## a-HfO2 carrying 6.7 OH nm⁻², 3.3 nm⁻² of which were then replaced by F, recoil ejection of F from the surface, kick along the outward normal to the F atom, which has 2 F-Hf bonds to the surface and lies 1.93 Å below the highest atom, 1.19 nm² cell at 0 K
DFT (r2SCAN) results
remark: not checked against measurements; a learned potential made the glass
frozen-atom removal energy (to take neutral F far away with every atom frozen): 7.63 eV

## Al7BN8 [Cm, No. 8], niobium substituting for aluminum, an ordered alloy, on the 4b site with 4 N neighbours at a mean 1.90 Å, with the pure elements as reservoirs
hybrid DFT (HSE06) results
remark: a hybrid suits this metal reservoir poorly; not checked against measurements
formation energy with Fermi level in mid gap: 2.27 eV
most stable charge with Fermi level in mid gap: 2 e
formation energy with Fermi level at valence band top (charge +2): -2.78 eV
formation energy with Fermi level at valence band top (charge +1): 0.04 eV
formation energy with Fermi level at valence band top (charge 0): 3.47 eV
formation energy with Fermi level at valence band top (charge -1): 7.61 eV

## CdTe (cadmium(II) telluride), arsenic substituting for tellurium, in its lowest form at each charge
hybrid DFT (HSE06) results
remark: not checked against measurements
relaxation volume (charge -1, Fermi level at the valence band top): -15.7 Å³
relaxation volume (charge -1, Fermi level at the conduction band bottom): -29.5 Å³
slope of the formation energy with tensile biaxial strain in the (001) plane (charge -1, Fermi level at the valence band top): 27 meV/%
slope of the formation energy with tensile strain under uniaxial stress along [110] (charge -1, Fermi level at the valence band top): 13 meV/%

## (0001)-oriented β-Si3N4 with 6.0 NH2 and 6.0 NH surface species per nm², band of the C-C stretch of CH3 bonded to C (mixed with the Si-N stretch of NH bonded to Hf and Si; N-C stretch of CH2 bonded to C and N; the lower in wavenumber of 2 such; one mode per cell) at the reacting site before the step N-Hf(NH2)(NEtMe)2* + NH3 → N-Hf(NH2)2(NEtMe)* + HNEtMe (earlier: Hf(NEtMe)4 binds at N-H and loses NEtMe as HNEtMe, then NH3 replaces the grafted group's NEtMe with NH2, releasing HNEtMe), 1.5 nm² cell
r2SCAN+rVV10 results
remark: such values missed their lab check in r2SCAN+rVV10
harmonic wavenumber: 884 cm-1
harmonic wavenumber with D in place of H: 727 cm-1

## Si0.5Ge0.5 (100) (2×1) dimer-reconstructed surface, one H per dimer atom, with 6.5 extra O/nm², recoil ejection of SiO from the surface, kick along the outward normal to the group SiO as a whole with ligands that it shared with its neighbours, which has 2 Si-Si, 1 Si-Ge and 1 O-Si bonds to the surface and whose Si lies 3.56 Å below the highest atom, 1.22 nm² cell at 0 K, one trajectory after a recoil of 11.18 eV
r2SCAN molecular dynamics results
magnetic moment within the SiO's atomic spheres (at 88.03 fs): 0.11 μB
magnetic moment within the SiO's atomic spheres (at 106.03 fs): 0.09 μB
magnetic moment within the SiO's atomic spheres (at 125.53 fs): 0.09 μB
magnetic moment within the SiO's atomic spheres (at 148.03 fs): 0.03 μB
magnetic moment within the SiO's atomic spheres (at 172.03 fs): 0.02 μB

## gaseous BMe2(NMe2), name: (dimethylamino)dimethylborane
binary-encounter-Bethe (BEB) theory on G0W0 levels//ωB97X-D3(BJ) results
remark: not checked against measurements
total electron-impact ionization cross section at 70 eV: 17.0 Å²
total electron-impact ionization cross section at 100 eV: 16.4 Å²
total electron-impact ionization cross section at 200 eV: 12.9 Å²
total electron-impact ionization cross section at 500 eV: 7.51 Å²
total electron-impact ionization cross section at 1000 eV: 4.54 Å²

## Ga-Zn-O in the amorphous phase (Ga:Zn at. ratio 5:1), O atom (neighbours Ga at 1.75 Å (which has 4 O), Ga at 1.78 Å (4 O)), defect-free, quenched sample 5, 1 eV broadening, energy scale calibrated to ZnO's measured peak
r2SCAN with half a core hole results
remark: not checked against measurements; a learned potential made the glass
peak cross-section of the O K-edge absorption (1st of 5 peaks): 0.85 Mb
peak cross-section of the O K-edge absorption (2nd of 5 peaks): 1.18 Mb
peak cross-section of the O K-edge absorption (3rd of 5 peaks): 0.69 Mb
peak cross-section of the O K-edge absorption (4th of 5 peaks): 0.58 Mb
peak cross-section of the O K-edge absorption (5th of 5 peaks): 0.48 Mb

## β-Ga2O3 [C2/m], Pd on Ga's site, charge 0, spin 1/2, on the Ga site with 6 O at a mean 2.00 Å, about C1 symmetry
hybrid DFT (HSE06) results
net spin on all the Ga atoms: 0.01 electrons
net spin on all the O atoms: 0.36 electrons
net spin on all the Pd atoms: 0.63 electrons

## zinc blende ZnO co-doped with 16.7% Na and 16.7% B on the cation sites, stress-free, one quasi-random Zn32Na8B8O48 cell
r2SCAN+rVV10 results
mean Bader charge of Zn: 1.28 e
mean Bader charge of B: 2.41 e
mean Bader charge of Na: 0.86 e
mean Bader charge of O: -1.40 e

## monoclinic HfO2(001) on amorphous SiO2, Hf atom (bonded to 6 O at 2.00 to 2.18 Å; 2.3 Å from the defect's centre; 1.1 Å into the monoclinic HfO2 from the interface) at an O vacancy (charge +2; 0.6 Å into the amorphous SiO2 from the interface) in a stack
PBEsol ΔSCF on HSE06 geometries results
remark: atoms' shifts narrowly missed their lab check; one small model of the interface; atoms move off their sites; the frozen core made Hf's shifts 21% too large in test molecules
core-level Hf 4f binding-energy shift (relative to the same atom without the defect): 0.71 eV
initial-state part of the Hf 4f shift (relative to the same atom without the defect): 0.75 eV
final-state (screening) part of the Hf 4f shift (relative to the same atom without the defect): -0.04 eV

## InGaZnO4 in the amorphous phase, O atom (bonded to 2 In and 1 Ga; 3.27 Å from the defect) at interstitial H (charge -1; as a hydroxyl; nearest metals Ga at 2.6 Å, Ga at 2.7 Å, In at 2.9 Å, Ga at 3.0 Å and Ga at 3.4 Å)
HSE06 on r2SCAN geometries results
remark: such values missed their lab check; a learned potential made the glass; metals trap two of the electrons, and in HSE06 such forms are almost never as stable as charge +1; includes a lasting rearrangement of the glass
quadrupole coupling C_Q of ¹⁷O: 3.95 MHz

## amorphous In-Ga-Zn oxide (In:Ga:Zn = 5:1:6), O atom (bonded to 1 In and 2 Ga; 3.23 Å from the defect) at an O vacancy (charge 0; the missing O was bonded to 2 In and 2 Zn; nearest metals In at 1.8 Å, In at 1.9 Å, Zn at 2.0 Å, Zn at 2.6 Å and Ga at 3.7 Å)
HSE06 on r2SCAN geometries results
remark: such values missed their lab check; a learned potential made the glass
quadrupole coupling C_Q of ¹⁷O: 4.23 MHz

## hexagonal lanthanum sesquioxide [P-3m1, No. 164], silicon–zirconium defect pair (Si_{La}–Zr_{La}), charge +1, spin 1/2, about Cs symmetry, nucleus: La with 7 O at 2.37 to 2.72 Å, 5.76 Å from the atom with the most spin, mean of 2 alike
hybrid DFT (HSE06) results
remark: hardly checked against measurements for such a metal; this charge is never the stable one; the isotropic part lacks core polarization
principal ¹³⁹La hyperfine value (smallest in size): 7.12 MHz
principal ¹³⁹La hyperfine value (middle in size): 7.26 MHz
principal ¹³⁹La hyperfine value (largest in size): 8.04 MHz

## extra O atom at an interstitial site near the amorphous Al2O3/amorphous SiO2 interface, 0.9 Å into the amorphous Al2O3 from interface 2, bonded to 4 Al at charge +2, bonded to 4 Al at charge -2
HISS results
remark: one site in one model; a metastable level in HSE06; the defect moves or rebonds away from this site; not converged with the cell's size; an unsure charge correction; the same calculation in HSE06 missed its lab check
transition level above valence band of amorphous Al2O3 (+2/+1): 1.22 eV

## one NH3 molecule on a suspended h-BN monolayer with an H-passivated 13-atom hole (three rings sharing one B), one H on each of its 9 rim atoms
rev-vdW-DF2 on r2SCAN+rVV10 geometries results
remark: r2SCAN+rVV10 missed its lab check on the few such cases measured; partly strain, at r2SCAN+rVV10's lattice constant; only a gas that has settled in a well meets a barrier
energy relative to the free gas (at the transition state for passing through): -0.247 eV

## a free-standing (111) film of 6 cation layers cut from polar orthorhombic (Pca21) ZrO2, polar axis c, with 1 × (OH⁻ added on the positive face and H⁺ added on the negative face), doped with 1 Ge for Zr per 46 Å² cell, dopants in the outermost cation layer at the polarization's positive face
r2SCAN+rVV10 results
remark: this method missed its lab check
segregation energy from the film's middle (negative if favorable): -0.646 eV per Ge

## Si (elemental silicon), silicon interstitial, net spin 0 μB at charge 0 and 1 μB at charge -1
DFT (r2SCAN) results
remark: one charge would lose its carrier to a band; this method missed its lab check
transition level above valence band (0/-1): 0.79 eV
transition level below conduction band (0/-1): -0.01 eV

## C2H5* → C2H4* + H*, Al/Cu-terminated θ-CuAl2(101)
rev-vdW-DF2 results
remark: not checked against measurements
reaction energy (each species adsorbed separately): 0.65 eV

## ZnO (zinc monoxide), aluminum–magnesium defect pair (Al_{Zn}–Mg_{Zn}), charge +1, Cs symmetry, local vibrational mode: the highest of 9
DFT (r2SCAN) results
share of the mode's kinetic energy (on the defect's Al): 0.40
share of the mode's kinetic energy (on an O 1.79 Å from the defect's Al, the higher in share of 2 such): 0.29
share of the mode's kinetic energy (on an O 1.79 Å from the defect's Al, the lower in share of 2 such): 0.25
angle of the motion from the c axis (for the defect's Al): 89 degrees

## Cl⁻ production by DEA to gas-phase MoF2Cl4 with MoF2Cl3 as the neutral fragment
CCSD(T)//ωB97X-D3(BJ) results
remark: not checked against measurements; some of this molecule's thresholds have a large triples correction
thermochemical threshold energy at 0 K: -2.06 eV

## In-Ga-O in the amorphous phase (In:Ga at. ratio 2:1), O atom (bonded to 4 In at 2.07 to 2.31 Å), defect-free, quenched sample 5
DFT (r2SCAN) results
remark: such values missed their lab check; a learned potential made the glass
quadrupole coupling C_Q of ¹⁷O: 2.54 MHz
field-gradient asymmetry η: 0.58

## In-Ga-O in the amorphous phase (In:Ga at. ratio 1:5), O atom (bonded to 3 Ga; 3.85 Å from the defect) at interstitial H (charge -1; as a hydroxyl; nearest metals Ga at 2.3 Å, Ga at 2.5 Å, Ga at 2.6 Å, Ga at 2.7 Å and Ga at 2.7 Å)
DFT (r2SCAN) results
remark: not checked against measurements; a learned potential made the glass; metals trap two of the electrons, and in HSE06 such forms are almost never as stable as charge +1; includes a lasting rearrangement of the glass; without the cell's charged background, about 0.2 eV higher per unit of positive charge; with the core hole its sign may differ
initial-state O 1s binding-energy shift (relative to its element's mean in the defect-free film): -0.48 eV
initial-state O 1s binding-energy shift (relative to the same atom without the defect): -0.53 eV

## BAs (F-43m) with Si on 6.25% of the As sites (2.3×10²¹ cm⁻³), periodic array of neutral dopants, at the undoped r2SCAN lattice, no spin-orbit coupling
DFT (r2SCAN) results
remark: not checked against measurements
Fermi level below the valence band edge (undoped host with as many holes in rigid bands): 0.596 eV
density of states at the Fermi level (undoped host with as many holes in rigid bands): 6.4e+21 per eV per cm³

## bromine-doped 2H-MoSe2 (P63/mmc) at a doping level of 3.2×10²⁰ atoms/cm³ (1% Se-site substitution), bulk layered crystal, periodic array of neutral dopants, at the undoped r2SCAN+rVV10 lattice, no spin-orbit coupling
r2SCAN on r2SCAN+rVV10 geometries results
remark: not checked against measurements; one dopant per cell can't show mixed charge states
number of free electrons per dopant: 1

## amorphous In-Ga oxide (In:Ga = 1:2), O atom (bonded to 1 In and 2 Ga; 3.06 Å from the defect) at an O vacancy holding two H (charge +2; as one H on metal and a hydroxyl; the missing O was bonded to 2 In and 1 Ga; nearest metals Ga at 1.9 Å, In at 2.7 Å, Ga at 3.0 Å, Ga at 3.2 Å and In at 3.4 Å)
DFT (r2SCAN) results
remark: not checked against measurements; a learned potential made the glass; without the cell's charged background, about 0.2 eV higher per unit of positive charge; with the core hole its sign may differ
initial-state O 1s binding-energy shift (relative to its element's mean in the defect-free film): -0.43 eV
initial-state O 1s binding-energy shift (relative to the same atom without the defect): -0.04 eV

## clean Ge(100)-p(2×2) with buckled dimers, C atom (bonded to 2 H, C and Ga; C-C 1.53 Å, C-Ga 1.98 Å; one of 2 alike) of intact adsorbed GaEt3, coverage 0.78 per nm²
HSE06 ΔSCF on r2SCAN+rVV10 geometries results
remark: its lab check passed, but had no case like this; at best metastable, as a reacted form is lower
core-level C 1s binding energy (from the vacuum level of the adsorbate-free surface, calibrated to one measured line): 288.03 eV

## In-Zn-O in the amorphous phase (In:Zn at. ratio 1:3), O atom (neighbours Zn at 1.92 Å (which has 4 O), Zn at 1.94 Å (4 O), Zn at 1.95 Å (4 O), Zn at 2.19 Å (4 O)), defect-free, quenched sample 6, 1 eV broadening, energy scale calibrated to ZnO's measured peak
LAK with a full core hole on r2SCAN geometries results
remark: such values missed their lab check; a learned potential made the glass
onset of the O K-edge absorption (where the cross-section reaches 0.25 Mb): 531.75 eV
centroid of the O K-edge absorption (over 528 to 548 eV): 538.54 eV
peak energy of the O K-edge absorption (1st of 4 peaks): 534.5 eV
peak energy of the O K-edge absorption (2nd of 4 peaks): 536.5 eV
peak energy of the O K-edge absorption (3rd of 4 peaks): 539.7 eV
peak energy of the O K-edge absorption (4th of 4 peaks): 543.8 eV

## Mo3Si [Pm-3n], interstitial Zn
DFT (r2SCAN) results
Bader charge of Zn: -0.77 e
magnetic moment of Zn: 0 μB
relaxation volume: 19.4 Å³
shortest Zn-Si distance: 2.08 Å
shortest Zn-Mo distance: 2.43 Å

## Si2H6* → 2 SiH3* on F-precovered Mo(110) (7.1 F/nm²), 1.12 nm² cell
rev-vdW-DF2 results
remark: this method missed its lab check on clean surfaces' barriers; the layer rearranges into a higher form than its reference, and a lower one may exist; an adsorbate has partly split; an adsorbed state may be short-lived; it may split as it lands; no saddle, and the path may rise further
energy of the proposed path's top above the adsorbed reactant: 0.31 eV

## Nb2N (niobium subnitride) [P-31m, No. 162], vacancy-mediated migration of sodium, on Nb's site, paired with a vacancy of Nb
RPBE on r2SCAN geometries results
remark: the same calculation in r2SCAN missed its lab check
activation energy of diffusion at a fixed vacancy concentration: 3.11 eV

## Ge–Ge bond-breaking reaction between water and GeH(OH)2-GeH3 (a cluster representing germanium) under aqueous conditions with NH3 as the assisting species, 3 further explicit waters, etchant at 1 mol/L, associative path
r2SCAN-D4/SMD//B3LYP-D4 results
remark: this method missed its lab check
Gibbs energy of the reactant complex relative to the separated reactants (25 °C): 12.6 kJ/mol
Gibbs energy of the first intermediate relative to the separated reactants (adduct, 25 °C): 44.1 kJ/mol
Gibbs energy of the second transition state relative to the separated reactants (Ge-Ge breaks, 25 °C): 92.7 kJ/mol
Gibbs energy of the second intermediate relative to the separated reactants (with the bond broken and a new group on the center, 25 °C): 80.1 kJ/mol
Gibbs energy of the third transition state relative to the separated reactants (H transfer, 25 °C): 84.2 kJ/mol
Gibbs energy of the product complex relative to the separated reactants (25 °C): 7.0 kJ/mol

## N3Nb4 [I4/mmm, No. 139], hydrogen diffusing interstitially, at the highest saddle for diffusion within the (001) plane, H next to 1 N
DFT (r2SCAN) results
Bader charge of H: 0.26 e
Bader volume of H: 1.7 Å³